First-principles data

crystal  case  functional  remark  energy change from the stoichiometric interface (relative to O2 and F2 at 0 K, uncorrected) [eV per O replaced]
short-circuited Mo(110)/ZrO2(001)/Mo(110) capacitor with a polar Pca2_1 film  8 cation planes thick, bcc Mo strained to fit the film, abrupt single-domain model, polarization counted from cubic fluorite, with 1/2 O removed and 1/2 F added for each outermost cation at its top interface, polarized toward the top interface  LDA on r2SCAN+rVV10 geometries  not checked against measurements; includes any change in the interface's reconstruction  0.32